{"compound": "BiInS3", "space_group": "Pnma", "method": "DFT (PBEsol)", "volume per atom [Å^3/atom]": 24}
{"compound": "Ni3LaSi2 (10-10)", "space_group": "P63/mmc", "system": "6.8 Å thick layer", "method": "DFT (r2SCAN)", "nearest-neighbor distance averaged over all atoms [Å]": 2.372, "vertical distance between the film's topmost and bottommost nuclei [Å]": 5.371, "shortest interatomic distance [Å]": 2.172}
{"compound": "Mo7W5", "space_group": "P2/m", "system": "Pb on the Mo site (PbMo) (site 4 of 4), 1/14 substitution", "method": "DFT (PBEsol)", "DOS within ~0.4 eV of EF [states/eV per atom]": 0.572}
{"compound": "SnRh3 (100)", "space_group": "I4/mmm", "system": "5.9 Å thick layer", "method": "SCAN+rVV10", "remark": "doubtful: it includes the strain energy of another functional's geometry", "surface energy γ [J/m2]": 2.1}
{"compound": "Hf2PtGa2", "space_group": "C2/m", "system": "(001) surface, 8.6 Å film", "method": "r²SCAN+SOC", "work function Φ [eV]": 4.0}
{"compound": "TaWVC3", "space_group": "P3m1", "system": "Ti on the vanadium site (Ti(V)), 1/4 substitution", "method": "hybrid DFT (HSE06)", "substitution energy [eV]": -1.6}
{"compound": "CdFrP", "space_group": "P4/nmm", "method": "hybrid DFT (HSE06)", "length of lattice vector a [Å]": 4.552, "lattice parameter c [Å]": 9.249, "calculated density [g/cm³]": 6.349, "nearest-neighbor distance averaged over all atoms [Å]": 3.024, "shortest interatomic distance [Å]": 2.734}
{"compound": "SnTe3 (100)", "space_group": "P4/nmm", "system": "8.8 Å thick layer", "method": "hybrid DFT (HSE06)", "remark": "doubtful", "DOS within ~0.2 eV of EF [states/eV per atom]": 0.372}